Computed values

crystal	space group	method	electron-phonon coupling λ
Nb4C3S	P3m1	linear response in PBEsol	0.64
Pd₂GaSi	Fm3̄m, cubic	linear response in PBEsol	0.81
LiLaBe4C4	P4/mmm	linear response in PBEsol	0.71
LiAgB2	R3m	linear response in PBEsol	0.74
MoTcZn	I4mm, tetragonal	linear response in PBEsol	1.02
LiZn₆Al	Fm3̄m, cubic	linear response in PBEsol	0.49
Pd₂Bi₂Sb	R3m, rhombohedral	linear response in PBEsol	0.84
SrPdC3	P6/mmm	linear response in PBEsol	0.37